compound; space group; system; theory; remark; result; expt.
Au12Bi3Sb; Fmm2; -; DFT (PBEsol); -; atomic volume 20.0 Å3/atom; -
ZrNi2Si2; I4/mmm; (100) biaxial strain, ε = +2%; rMS-RPBEl; -; density of states N(E) averaged over approximately E_F ± 0.2 eV 0.602 states/eV per atom; -
Fe9Al2Ge; P-3m1; -; DFT (PBEsol); -; net magnetization 1.68 μ_B/atom; -
C18H4F4N4S4; P-1; at 2 GPa; r2SCAN+SOC; doubtful; electron effective mass 0.88 m_0; -
SrMnWO6; P312; -; r2SCAN meta-GGA; -; formation enthalpy -2.56 eV atom⁻¹; -
fcc Ar; Fm-3m; -; HSEsol; doubtful: the result may owe much to the strain of another method's geometry; electron effective mass 0.61 m_0; electron mass = 0.45 m_e (solid, from Wannier series of CH3I impurity, impurity exciton spectra)
Cu3AuLi6; C2; -; SevenNet-l3i5 (machine-learned potential); -; "Voigt–Reuss–Hill shear modulus 13.85 GPa; Hill-averaged Young's modulus 37.46 GPa; Poisson's ratio from the Hill-averaged bulk and shear moduli 0.352; longitudinal wave velocity of the polycrystalline aggregate 3.463 km/s; isotropic aggregate V_S 1.653 km/s; elastic Debye temperature θ_D 229.3 K"; -
GeSi2; P-3m1; (0001) biaxial strain, ε = -1.2%; SevenNet-0 (machine-learned potential); -; "strain energy 2.838 meV/atom; half-trace of the in-plane stress tensor (compression negative) -1.809 GPa"; -